{"formula": "BaLaIrO₆", "sg": "P312", "xc": "r²SCAN", "modulus of the lanthanum nuclear quadrupole coupling e²Qq/h [MHz]": 64.5, "highest-frequency La NQR line [MHz]": 13.8, "electric field gradient Vzz at O [×10²¹ V/m²]": 6.08, "O-site field-gradient asymmetry parameter": 0.26, "modulus of the oxygen nuclear quadrupole coupling e²Qq/h [MHz]": 3.77, "highest-frequency O NQR line [MHz]": 1.11}